{"compound": "Sc3IrO6", "space_group": "R-3", "system": "-1% (0001) biaxial strain", "method": "HSE06", "calculated band gap [eV]": 3.88}
{"compound": "ordered GaSe0.5S0.5", "space_group": "P2/m", "system": "uniaxially strained by +0.5% along [010]", "method": "PBE0", "calculated band gap [eV]": 2.72}